DFT results

[r2SCAN+rVV10] a 2-atom Mo cluster on Si(111), with one CH3 on each top Si atom, lowest flat-lying form: shortest Mo-Mo distance within the cluster = 2.01 Å, shortest distance to a surface H atom = 2.62 Å, net Bader charge on the cluster = 0.07 e, net Hirshfeld spin moment on the cluster = 0.0 μB, adhesion energy against the free cluster frozen in this shape (positive if bound) = 0.37 eV
[PBE0-D3(BJ) on r2SCAN+rVV10 geometries] hydrogen-free a-SiOC containing 9 at.% carbon (Si42C10O64 cell), one He atom (remark: not checked against measurements; the glass is a bond-switching model; in some cells the top is approximate, as no saddle converged): barrier to permeation (highest point of the easiest path through the glass, relative to the free gas, median over 5 cells) = 0.10 eV, barrier to diffusion (highest point of the easiest path through the glass, relative to the lowest site, median over 5 cells) = 0.15 eV